DFT results

| formula | space group | case | method | remark | result |
|---|---|---|---|---|---|
| bare Cu(110) | - | ordered monolayer of the thiol C18H38S (R-SH → RS* + ½ H2, R = octadecyl) | optB88-vdW on rev-vdW-DF2 geometries | not checked against measurements; without the metal adatoms that real thiolates bind; a thicker slab binds a little more weakly; a small difference, which magnifies errors | incremental reaction energy per added molecule (3.72 → 4.46 nm⁻², negative if exothermic) -3.8 eV; incremental reaction energy per added molecule (4.46 → 5.58 nm⁻², negative if exothermic) -3.0 eV |
| Ir | Fm-3m | solute Sn on the (111) surface, unreconstructed, with the B step (close-packed, with a triangular microfacet), on the vicinal (332) surface with terraces 12.5 Å wide, one Sn per 8.1 Å of step, with Sn as an adatom on the terrace, in an hcp hollow | DFT-PBEsol | - | height h above the ideal (unrelaxed) terrace 2.12 Å; d_min(Sn-Ir) 2.70 Å |
| Cu2Al3 | P-3m1 | freestanding 2.91 nm thick membrane with (10-10) surface orientation, made, 25 atomic layers, both faces Al-terminated | PBEsol on rescaled r2SCAN geometries | this method missed its lab check on elements' work functions | Φ 4.37 eV |
| alpha-alumina | R-3c | Ca_{Al}-Ge_{Al} complex, in its lowest form at each charge | DFT-HSE06 | the supercell may bias an open shell's anisotropy; not checked against measurements | (+2/+1) charge transition level above the VBM at -1.5% hydrostatic volume change 0.338 eV; (+2/+1) charge transition level above the VBM at +1.5% hydrostatic volume change 0.402 eV; Fermi level above EV at which the stable charge state changes between +2 and +1, with -2% biaxial strain in the (001) plane 0.333 eV; Fermi level above EV at which the stable charge state changes between +2 and +1, with +2% biaxial strain in the (001) plane 0.218 eV; defect level E(+2/+1) − Ev in the most stable orientation, uniaxially stressed along [100] to -1% strain 0.375 eV; defect level E(+2/+1) − Ev in the most stable orientation, uniaxially stressed along [100] to +1% strain 0.330 eV |
| missing As atom near the interface of an Al2O3 film on In0.5Ga0.5As(110) | - | 7.1 Å into the In0.5Ga0.5As from interface 1, the upper (110) face of In0.5Ga0.5As against Al2O3, at a site bonded to 2 Ga + 2 In | DFT-r2SCAN | one site in one model; one charge is only metastable; includes a wider rearrangement of the stack; the same calculation in HSE06 missed its lab check | -1/-2 CTL relative to the In0.5Ga0.5As VBM 0.84 eV; -1/-3 CTL relative to the In0.5Ga0.5As VBM 0.81 eV; -2/-3 CTL relative to the In0.5Ga0.5As VBM 0.77 eV |
| underdense amorphous InGaZnO4 of density 5.24 g/cm³ | - | Ga atom (bonded to 4 O; 3.56 Å from the defect) at an O vacancy (charge +2; the missing O was bonded to 1 In, 1 Ga and 1 Zn; nearest metals Ga at 2.4 Å, In at 2.5 Å, Zn at 2.6 Å, Ga at 2.8 Å and Zn at 3.3 Å) | HSE06 on r2SCAN geometries | such values missed their lab check; a learned potential made the glass | ⁷¹Ga quadrupole coupling C_Q (eQV_zz/h) 17.0 MHz |
| amorphous ternary oxide containing indium and zinc in a mole ratio of 2 to 1 | - | In atom (bonded to 5 O; to 6 O without the defect; 2.40 Å from the defect) at an O vacancy (charge +2; the missing O was bonded to 3 In and 1 Zn; nearest metals Zn at 2.0 Å, In at 2.4 Å, In at 2.5 Å, In at 2.6 Å and In at 3.3 Å) | DFT-r2SCAN | not checked against measurements; a learned potential made the glass; without the cell's charged background, about 0.2 eV higher per unit of positive charge; with the core hole its sign may differ | initial-state ΔBE(In 1s) vs. the In mean in the defect-free film 0.09 eV; defect-induced initial-state shift in the In 1s binding energy of the same atom 0.49 eV |
| tungsten disilicide | I4/mmm | beryllium interstitial migration | optB86b-vdW on r2SCAN geometries | not checked against measurements | activation energy for migration in the [001] direction 2.67 eV; Em (3D), upper bound 3.04 eV |